* gaseous SiCl2(PMe3), name: dichloro(trimethylphosphine)silicon: G0W0@ωB97X-D3(BJ)//ωB97X-D3(BJ) (remark: not checked against measurements) EB of occupied level 15 (numbered from the HOMO, degenerate levels grouped) 23.5 eV, EB of occupied level 16 (numbered from the HOMO, degenerate levels grouped) 23.7 eV, EB of occupied level 17 (numbered from the HOMO, degenerate levels grouped) 24.4 eV, EB of occupied level 18 (numbered from the HOMO, degenerate levels grouped) 25.4 eV